compound	space group	case	method	remark	E_f [eV]
Ni₃Cu₃Sn₂	No. 47	neutral Sn on the Ni site (Sn_Ni) (next to 4 Cu, 4 Ni and 4 Sn), 32-atom supercell, referenced to the pure elements	HSE06	doubtful: it includes the strain energy of another functional's geometry	1.3
CaGeN	No. 129	neutral missing Ge atom (v_Ge), 24-atom supercell, referenced to the pure elements	r2SCAN	-	1.8